Simulation summary

At the PW6B95-D3(BJ)//ωB97X-D3(BJ) level, the gas-phase insertion Pt(CH3)3Cp + SiF2 → Pt(SiF2CH3)(CH3)2Cp (remark: the same calculation in ωB97M-V missed its lab check on activation energies; spin-contaminated) shows a singlet TS enthalpy relative to isolated reactants (T = 298 K) of 82.1 kJ/mol. At the HISS level, substitutional Cl on the O site in amorphous In-Zn-O (In:Zn = 2:1) (site of an O atom bonded in the pristine cell to Zn at 1.87 Å, In at 2.04 Å, Zn at 2.05 Å, n-type limit (E_F at the CBM), references ½Cl2 and ½O2) (remark: a learned potential made the glass; not checked against measurements; one site in one model; includes a lasting rearrangement of the glass) shows a defect formation energy E^f[X^q] for q = +1 of 0.55 eV.